Calculated properties

When Mo₂Cr (110) [I4/mmm, #139] (6.5 Å film) is calculated with rVV10 (remark: doubtful), the calculated E_gap is 0.0 eV.

When a neutral oxygen-site vacancy (VO) (site 2 of 2) in Sc₃AlO₆ [R3, #146] (40-atom cell) is calculated with DFT-PBEsol, the mean outward relaxation of the nearest neighbours around the defect is 0.018 angstrom and the largest host-atom relaxation distance is 0.042 angstrom.

We ran RPBE on Ti₄CN (100) [I4̄m2, #119] (8.3 Å film) and found that its DOS within ~0.2 eV of EF is 0.551 states/eV per atom.

When SiGeN₂O (100) [P2₁, #4] (4.8 Å film) is calculated with DFT (LDA), the specific surface energy is 1.9 J/m^2.

Experiment gives Ti (P63/mmc) a mean surface energy of 1.7 J/m². When hexagonal close-packed titanium (0001) (4.6 Å film) is calculated with DFT-PBEsol, the specific surface energy is 2.0 J/m^2.

Experiment gives PbSe (Fm-3m) an electron affinity of 4.2 eV. We ran DFT-r2SCAN on the (001) face of clausthalite (lead selenide) (15.6 Å film) and found that its electron affinity χ is 3.6 eV.

We ran optB86b-vdW on ScInN₂ [R3̄m, #166] (remark: doubtful: it includes the strain energy of another functional's geometry) and found that its formation energy per atom is -1.0 eV atom⁻¹.

We ran DFT-PBEsol on Be₃Zn₃Se₃TeS₂ [P31m, #157] and found that its conduction-band effective mass is 0.45 m_0.